Computed values

When ordered CuInSe0.5S1.5 (C2) is calculated with DFT-r2SCAN (remark: doubtful: the gap is so narrow that the bands may be inverted), the m_e* is 0.06 mₑ.
We ran DFT (LDA) on CdCl2 (R-3m) and found that its m_e* is 0.34 mₑ.
When Lu2SbPO8 (P-42m) is calculated with DFT-r2SCAN, the m_e* is 0.66 mₑ.
We ran DFT-r2SCAN on MgZn5STe3Se2 (Pm) and found that its m_e* is 0.15 mₑ.
We ran MVS on Bi2Te2O7 (C2/m) and found that its m_e* is 0.73 mₑ.
We ran DFT-r2SCAN on K2NaNbO4 (I-4) and found that its m_e* is 0.64 mₑ.
When SbAs3Se6 (Pmc2_1) is calculated with r2SCAN+D3(BJ), the m_e* is 0.32 mₑ.
When a 2D sheet of PbSnTe2 (Amm2) (2 layers thick) is calculated with DFT (LDA), the m_e* is 0.10 mₑ.
We ran SOGGA on a 2D sheet of HfSnPtSe6 (R3) (2 layers thick) and found that its m_e* is 1.08 mₑ.
We ran r2SCAN+D3(BJ) on a 2D sheet of Sn3S4Se2 (C2/m) (1 layer thick) (remark: doubtful) and found that its m_e* is 0.35 mₑ.
When Li2HfCl6 (lithium hafnium chloride) (R-3) is calculated with DFT-PBEsol (remark: doubtful), the m_e* is 2.68 mₑ.
When Ca3SiS (Imma) is calculated with mTASK (remark: doubtful), the m_e* is 0.71 mₑ.